Crystal, Space group, System, Functional, Remark, Result
Mo, Im-3m, "free-standing 0.67 nm thick (110) film, 3 atomic layers, with 7.1 Cl atoms/nm² adsorbed in an ordered layer on the top face, 300 K, current along [1-1-1], by projection on atomic spheres", r2SCAN meta-GGA, the adsorbed atoms are so close that they probably repel and overlap, relative contribution of adsorbed chlorine to the ballistic conductance 2.2 %; layer-resolved ballistic conductance fraction (layer 1 from the top) 35.9 %; layer-resolved ballistic conductance fraction (layer 2 from the top) 20.7 %; layer-resolved ballistic conductance fraction (layer 3 from the top) 41.3 %
O-vacancy defect in an a-In-Ga-O film composition of In:Ga = 2:1 (atomic), -, mean over O sites bonded to 3 In, r2SCAN meta-GGA, a learned potential made the glass; not checked against measurements, "ΔE relative to the O-site average, q = +2 -0.01 eV"
amorphous indium gallium oxide with an atomic In:Ga ratio of 3:1, -, "O atom (neighbours In at 2.18 Å (which has 5 O), In at 2.20 Å (6 O), In at 2.22 Å (5 O), In at 2.40 Å (6 O); 2.4 Å from the defect) at an O vacancy holding one H (charge +1; as H on metal; the missing O was bonded to 4 In; nearest metals In at 2.0 Å, In at 2.4 Å, In at 2.5 Å, In at 2.6 Å and In at 3.2 Å)", r2SCAN meta-GGA, such values missed their lab check; a learned potential made the glass, ¹⁷O QCC (C_Q) -1.58 MHz; quadrupole asymmetry parameter η 0.50
amorphous 1:4:1 indium-gallium-zinc oxide, -, "H atom (neighbours Zn at 1.67 Å (which has 3 O), Zn at 2.05 Å (4 O), In at 2.15 Å (5 O); nearest O at 2.60 and 2.61 Å) at an O vacancy holding one H (charge 0; as H on metal; the missing O was bonded to 1 In, 1 Ga and 2 Zn; nearest metals Zn at 1.7 Å, Zn at 1.9 Å, Ga at 2.2 Å, In at 2.4 Å and Ga at 3.5 Å)", HSE06 on r²SCAN geometries, not checked against measurements; a learned potential made the glass; this form is never the stable one in HSE06, isotropic hyperfine constant A_iso of ¹H 2.3 MHz; principal value of A(¹H) with the smallest magnitude 1.1 MHz; principal value of A(¹H) with the second-largest magnitude 1.6 MHz; principal value of A(¹H) with the largest magnitude 4.3 MHz
gas-phase dissociative ionization e⁻ + WMe6 → WMe5 + CH3⁺ + 2 e⁻, -, -, PBE0-D3(BJ)//ωB97X-D3(BJ), not checked against measurements, thermochemical onset at 0 K 11.43 eV
protonolysis reaction Hf(CH3O)4(g) + HCl(g) → Hf(CH3O)3Cl(g) + CH3OH(g), -, -, ωB97X-D3(BJ), -, first reactant's reacting Hf–O bond length 1.93 Å; Mayer bond index for the Hf-O bond that reacts in the first reactant 0.98; Hirshfeld stockholder charge of the first reactant's hafnium atom 0.88 e; internuclear distance of the reacting H–Cl bond in the second reactant 1.28 Å; second-reactant Mayer bond order for the H–Cl bond that undergoes reaction 0.99
"Si(100)-(2×1), with one H on each dimer atom", -, "band of the symmetric C-H stretch of CH2 bonded to C and N (one mode per cell) at the reacting site after the step Si-H* + Hf(NEtMe)4 → Si-Hf(NEtMe)3* + HNEtMe, 1.2 nm² cell", rev-vdW-DF2, not checked against measurements; the product may have lower forms, IR intensity per cell with the field normal to the surface 3.9 km/mol
the gas-phase ion-pair formation e⁻ + AsCl3 → AsCl2⁺ + Cl⁻ + e⁻, -, -, r²SCAN-D4//ωB97X-D3(BJ), not checked against measurements, thermochemical onset at 0 K 8.26 eV
otherwise H-terminated Si(001)-(2×1), -, "reaction Cl* + H* → HCl(g) (recombinative desorption) at neighbouring atoms of two dimers in one row (Si-Cl and Sn-H), 2.36 nm² cell", transition-state theory on HSE06-D3(BJ)//r²SCAN+rVV10 with a CCSD(T) cluster correction, r2SCAN+rVV10 missed its lab check on barriers; the products lie above the transition state; the saddle may be that of another motion, "decadic logarithm of the kinetic constant for passing over the barrier, k in s⁻¹, at 400 °C -3.0; decadic logarithm of the kinetic constant for passing over the barrier, k in s⁻¹, at 600 °C 1.1; decadic logarithm of the kinetic constant for passing over the barrier, k in s⁻¹, at 800 °C 3.6; decadic logarithm of the kinetic constant for passing over the barrier, k in s⁻¹, at 1000 °C 5.3"
"H-transfer step from adsorbed CH2CCH to the Ru(10-11) surface, CH2CCH* → CHCCH* + H*", -, -, r²SCAN+rVV10//rev-vdW-DF2, not checked against measurements, energy of reaction with all species adsorbed separately -0.50 eV
outward diffusion of N at the Si-terminated TaSi2(10-12) surface, -, "1.0 N atoms/nm², from its most stable site 2.15 to 4.3 Å deep to that up to 2.15 Å deep", r²SCAN+rVV10 on rescaled rev-vdW-DF2 geometries, not checked against measurements; the saddle leads to a state with a displaced host atom, ZPE-uncorrected overall barrier 0.46 eV
gas-phase reaction P(SMe)3 → P(SMe)2 + SMe, -, -, a collision-limit estimate on ωB97M(2)//PBE0-D3(BJ), not checked against measurements, upper-limit estimate of log10(k∞ / s⁻¹) at T = 200 °C -9.5; upper-limit estimate of log10(k∞ / s⁻¹) at T = 300 °C -4.5; upper-limit estimate of log10(k∞ / s⁻¹) at T = 400 °C -1.0